formula	system	theory	remark	result
reaction Me-amd* → CH3NC(CH3)NCH2* + H* on Al-terminated θ-CuAl2(001)	Me-amd: N,N'-dimethylacetamidinate	harmonic transition-state theory on RPBE//rev-vdW-DF2	-	200 °C forward rate constant, log10(k/s⁻¹) -2.0; 300 °C forward rate constant, log10(k/s⁻¹) 0.4; 400 °C forward rate constant, log10(k/s⁻¹) 2.1; log₁₀(k_−1/s⁻¹), reverse step, per site with θ = 1 for each reacting adsorbate, T = 300 °C 2.5
the reaction AlHI* → AlH* + I* on Al-terminated Al3Ta(110)	-	harmonic transition-state theory on rev-vdW-DF2	this method missed its lab check on barriers	200 °C forward rate constant, log10(k/s⁻¹) 8.7; 300 °C forward rate constant, log10(k/s⁻¹) 9.4; 400 °C forward rate constant, log10(k/s⁻¹) 9.8; log₁₀(k_−1/s⁻¹), reverse step, per site with θ = 1 for each reacting adsorbate, T = 300 °C 11.8
CCHCHCHCHC* fragmentation step giving CHCHCHC* + CHC* on an Mo(110) slab	-	harmonic transition-state theory on optB88-vdW//rev-vdW-DF2	the same calculation in rev-vdW-DF2 missed its lab check on barriers	200 °C forward rate constant, log10(k/s⁻¹) 7.6; 300 °C forward rate constant, log10(k/s⁻¹) 8.6; 400 °C forward rate constant, log10(k/s⁻¹) 9.3; log₁₀(k_−1/s⁻¹), reverse step, per site with θ = 1 for each reacting adsorbate, T = 300 °C 0.0
the reaction TiBr4* → TiBr3* + Br* on Si-terminated C54-TiSi2(111)	-	harmonic transition-state theory on r²SCAN+rVV10//rev-vdW-DF2	the same calculation in rev-vdW-DF2 missed its lab check on barriers	200 °C forward rate constant, log10(k/s⁻¹) 9.6; 300 °C forward rate constant, log10(k/s⁻¹) 10.1; 400 °C forward rate constant, log10(k/s⁻¹) 10.5; log₁₀(k_−1/s⁻¹), reverse step, per site with θ = 1 for each reacting adsorbate, T = 300 °C 7.8; log10 of the reactive uptake coefficient per gas-surface collision at T = 300 °C 0.0
reaction NbH3Cp2* → NbH2Cp2* + H* on Si-terminated NbSi2(10-12)	-	harmonic transition-state theory on rev-vdW-DF2	this method missed its lab check on barriers; the surface itself rearranges	200 °C forward rate constant, log10(k/s⁻¹) 10.2; 300 °C forward rate constant, log10(k/s⁻¹) 10.6; 400 °C forward rate constant, log10(k/s⁻¹) 10.8; log₁₀(k_−1/s⁻¹), reverse step, per site with θ = 1 for each reacting adsorbate, T = 300 °C 1.5; log10 of the reactive uptake coefficient per gas-surface collision at T = 300 °C 0.0
the reaction SiCl2I* → SiCl2* + I* on Si-terminated IrSi(011) (axes b < a < c)	-	harmonic transition-state theory on r²SCAN+rVV10//rev-vdW-DF2	the same calculation in rev-vdW-DF2 missed its lab check on barriers	200 °C forward rate constant, log10(k/s⁻¹) 11.1; 300 °C forward rate constant, log10(k/s⁻¹) 11.3; 400 °C forward rate constant, log10(k/s⁻¹) 11.5; log₁₀(k_−1/s⁻¹), reverse step, per site with θ = 1 for each reacting adsorbate, T = 300 °C 4.7
TaCl5* + SiI3* → TaCl4* + SiClI3* on TaSi2(10-12) (Si termination)	-	harmonic transition-state theory on rev-vdW-DF2	this method missed its lab check on barriers; further bonds break past the saddle	log₁₀(k1/s⁻¹), forward step, per site with θ = 1 for each adsorbed reactant, T = 200 °C 2.0; log₁₀(k1/s⁻¹), forward step, per site with θ = 1 for each adsorbed reactant, T = 300 °C 3.8; log₁₀(k1/s⁻¹), forward step, per site with θ = 1 for each adsorbed reactant, T = 400 °C 5.1; log₁₀(k_−1/s⁻¹), reverse step, per site with θ = 1 for each reacting adsorbate, T = 300 °C 11.7
the reaction SiH2Cl* → SiH2* + Cl* on Si-terminated TiSi(210) (axes b < c < a)	-	harmonic transition-state theory on optB88-vdW//rev-vdW-DF2	the same calculation in rev-vdW-DF2 missed its lab check on barriers	200 °C forward rate constant, log10(k/s⁻¹) 12.3; 300 °C forward rate constant, log10(k/s⁻¹) 12.4; 400 °C forward rate constant, log10(k/s⁻¹) 12.5; log₁₀(k_−1/s⁻¹), reverse step, per site with θ = 1 for each reacting adsorbate, T = 300 °C 10.6
the reaction HCl* → Cl* + H* on Al/Sc-terminated Al3Sc(111)	-	harmonic transition-state theory on optB88-vdW//rev-vdW-DF2	the same calculation in rev-vdW-DF2 missed its lab check on barriers; the path may rise further; probably too high; only an estimate, as no saddle converged	200 °C forward rate constant, log10(k/s⁻¹) 12.7; 300 °C forward rate constant, log10(k/s⁻¹) 12.7; 400 °C forward rate constant, log10(k/s⁻¹) 12.7; log₁₀(k_−1/s⁻¹), reverse step, per site with θ = 1 for each reacting adsorbate, T = 300 °C -2.1; log10 of the reactive uptake coefficient per gas-surface collision at T = 300 °C 0.0
H loss from cyclic C(CHCH)CHCHCHCH* to cyclic C(CHC)CHCHCHCH* and adsorbed H on Al-terminated RuAl(100)	-	harmonic transition-state theory on r²SCAN+rVV10//rev-vdW-DF2	the same calculation in rev-vdW-DF2 missed its lab check on barriers	200 °C forward rate constant, log10(k/s⁻¹) 3.0; 300 °C forward rate constant, log10(k/s⁻¹) 4.7; 400 °C forward rate constant, log10(k/s⁻¹) 5.9; log₁₀(k_−1/s⁻¹), reverse step, per site with θ = 1 for each reacting adsorbate, T = 300 °C 11.2
CH3CH(CH3)NCHCNC(CH2)CH2* + O* → CH3CH(CH2)NCHCNC(CH2)CH2* + OH* on Ni(111)	-	harmonic transition-state theory on r²SCAN+rVV10//rev-vdW-DF2	the same calculation in rev-vdW-DF2 missed its lab check on barriers; its magnetic state may differ from rev-vdW-DF2's	log₁₀(k1/s⁻¹), forward step, per site with θ = 1 for each adsorbed reactant, T = 200 °C 0.8; log₁₀(k1/s⁻¹), forward step, per site with θ = 1 for each adsorbed reactant, T = 300 °C 2.8; log₁₀(k1/s⁻¹), forward step, per site with θ = 1 for each adsorbed reactant, T = 400 °C 4.3; log₁₀(k_−1/s⁻¹), reverse step, per site with θ = 1 for each reacting adsorbate, T = 300 °C 3.0
TiI2* ⟶ TiI* + I* at the Al-terminated (110) facet of γ-phase TiAl	-	harmonic transition-state theory on RPBE//rev-vdW-DF2	may include the slab's own magnetism	200 °C forward rate constant, log10(k/s⁻¹) 3.4; 300 °C forward rate constant, log10(k/s⁻¹) 5.0; 400 °C forward rate constant, log10(k/s⁻¹) 6.1
decomposition of surface-bound Cu(CH3N(CH3)CH2C(CH3)O) to adsorbed Cu and adsorbed CH3N(CH3)CH2C(CH3)O on copper (111)	-	harmonic transition-state theory on RPBE//rev-vdW-DF2	DFT didn't follow the whole path	200 °C forward rate constant, log10(k/s⁻¹) 2.1; 300 °C forward rate constant, log10(k/s⁻¹) 4.1; 400 °C forward rate constant, log10(k/s⁻¹) 5.4; log₁₀(k_−1/s⁻¹), reverse step, per site with θ = 1 for each reacting adsorbate, T = 300 °C 12.3
the reaction Al(N(CH3)2)2(CH3)* → Al(N(CH3)2)2* + CH3* on Al-terminated Al3Ti(110)	-	harmonic transition-state theory on rev-vdW-DF2	this method missed its lab check on barriers	200 °C forward rate constant, log10(k/s⁻¹) 6.4; 300 °C forward rate constant, log10(k/s⁻¹) 7.7; 400 °C forward rate constant, log10(k/s⁻¹) 8.6; log₁₀(k_−1/s⁻¹), reverse step, per site with θ = 1 for each reacting adsorbate, T = 300 °C 8.8; log10 of the reactive uptake coefficient per gas-surface collision at T = 300 °C 0.0
dissociation HfH* → Hf* + H* on Hf/N-terminated HfN(100)	-	harmonic transition-state theory on rev-vdW-DF2	this method missed its lab check on barriers; the program warned about an electronic state	200 °C forward rate constant, log10(k/s⁻¹) 3.6; 300 °C forward rate constant, log10(k/s⁻¹) 5.3; 400 °C forward rate constant, log10(k/s⁻¹) 6.5; log₁₀(k_−1/s⁻¹), reverse step, per site with θ = 1 for each reacting adsorbate, T = 300 °C 10.7
elementary step BH2Cl* + * → BHCl* + H* on W(110)	-	harmonic transition-state theory on RPBE//rev-vdW-DF2	-	200 °C forward rate constant, log10(k/s⁻¹) 9.9; 300 °C forward rate constant, log10(k/s⁻¹) 10.6; 400 °C forward rate constant, log10(k/s⁻¹) 11.1; log₁₀(k_−1/s⁻¹), reverse step, per site with θ = 1 for each reacting adsorbate, T = 300 °C 7.7; log10 of the reactive uptake coefficient per gas-surface collision at T = 300 °C 0.0